When the (001) surface of Al5Fe (I4/mcm) is calculated with r2SCAN meta-GGA, the surface formation energy is 1.54 J m⁻². We ran r2SCAN meta-GGA on the (111) surface of ζ-Fe2N-type ditungsten carbide and found that its surface formation energy is 2.82 J m⁻². We ran r2SCAN meta-GGA on the (10-11) surface of Al3LaGe3 (R-3) and found that its surface formation energy is 0.75 J m⁻². We ran r2SCAN+rVV10 on the (331) surface of Zn6V (Fm-3m) and found that its surface formation energy is 1.42 J m⁻². When the (310) surface of Ba4KSb3O (I4/mcm) is calculated with r2SCAN+rVV10 (remark: may be polar), the surface formation energy is 0.64 J m⁻². When the (001) surface of osarsite (OsAsS) (P21/c) is calculated with r2SCAN+rVV10, the surface formation energy is 1.73 J m⁻². When the (010) surface of Rh2Th5 (C2/c) is calculated with r2SCAN meta-GGA, the surface formation energy is 1.19 J m⁻². When the (13-3) surface of Al2InSb3 (Cc) is calculated with r2SCAN meta-GGA, the surface formation energy is 0.58 J m⁻². When the (001) surface of Hf2TiN (Immm) is calculated with r2SCAN meta-GGA, the surface formation energy is 2.29 J m⁻². When the (131) surface of Sm2Pd5Cu5 (Cmmm) is calculated with r2SCAN meta-GGA, the surface formation energy is 1.48 J m⁻². When the (211) surface of Ru4TaHf3 (Im-3m) is calculated with r2SCAN meta-GGA, the surface formation energy is 2.56 J m⁻². We ran r2SCAN+rVV10 on the (33-1) surface of CdMg2Te3 (Cc) and found that its surface formation energy is 0.44 J m⁻². We ran r2SCAN meta-GGA on the (10-12) surface of La4TeS3 (P63/mmc) and found that its surface formation energy is 0.88 J m⁻². We ran r2SCAN+rVV10 on the (211) surface of L12-ordered CuPt3 and found that its surface formation energy is 2.34 J m⁻². We ran r2SCAN meta-GGA on the (100) surface of HgCu2SiTe2Se2 (C2) and found that its surface formation energy is 0.28 J m⁻². When the (001) surface of Zn2HgCa2Se5 (I-4m2) is calculated with r2SCAN+rVV10 (remark: may be polar), the surface formation energy is 1.44 J m⁻².